DFT results

* HfZrO4 [Pc], F on O's site next to Ti on Hf's site, polar orthorhombic phase, Hf and Zr in alternate (001) planes, charge +2, spin 1/2, on the O site with 1 Hf and 2 Zr at a mean 2.11 Å, about C1 symmetry, nucleus: O with 1 Ti at 1.88 Å, 1 Zr at 2.28 Å and 1 Hf at 2.53 Å, 2.22 Å from the atom with the most spin: HSE06 ¹⁷O HFC principal value Aii (lowest in magnitude) 11.6 MHz, intermediate-magnitude principal value of the ¹⁷O hyperfine tensor 12.3 MHz, principal component of A(¹⁷O) with the largest absolute value -179 MHz, core-polarisation term of the isotropic ¹⁷O HFCC 56.2 MHz
* baddeleyite-type hafnium(IV) oxide, silicon–sulfur defect pair (SiHf–SO), charge +1, spin 1/2, on the O site with 4 Hf at a mean 2.20 Å, about C1 symmetry, nucleus: O with 3 Hf at 2.03 to 2.15 Å, 3.14 Å from the atom with the most spin: HSE06 (remark: this charge is never the stable one) ¹⁷O HFC principal value Aii (lowest in magnitude) -2.21 MHz, intermediate-magnitude principal value of the ¹⁷O hyperfine tensor -2.32 MHz, principal component of A(¹⁷O) with the largest absolute value -14.0 MHz, core-polarisation term of the isotropic ¹⁷O HFCC 3.14 MHz
* monoclinic zirconium(IV) oxide [P21/c], titanium–magnesium defect pair (TiZr–MgZr), charge -1, spin 1/2, about C1 symmetry, nucleus: O with 2 Zr at 2.01 to 2.04 Å and 1 Mg at 2.10 Å, 2.71 Å from the atom with the most spin: HSE06 (remark: this charge is never the stable one) ¹⁷O HFC principal value Aii (lowest in magnitude) -0.01 MHz, intermediate-magnitude principal value of the ¹⁷O hyperfine tensor -0.18 MHz, principal component of A(¹⁷O) with the largest absolute value -20.3 MHz, core-polarisation term of the isotropic ¹⁷O HFCC 5.51 MHz
* α-quartz silicon(IV) oxide [P3221], lithium–gallium defect pair (Li(i)–Ga(Si)), charge +1, spin 1/2, about C1 symmetry, nucleus: O with 2 Si at 1.59 to 1.64 Å, 2.52 Å from the atom with the most spin: HSE06 (remark: HSE06, which gave the structure, may spread the hole too far) ¹⁷O HFC principal value Aii (lowest in magnitude) 1.89 MHz, intermediate-magnitude principal value of the ¹⁷O hyperfine tensor 2.18 MHz, principal component of A(¹⁷O) with the largest absolute value -38.9 MHz, core-polarisation term of the isotropic ¹⁷O HFCC 11.1 MHz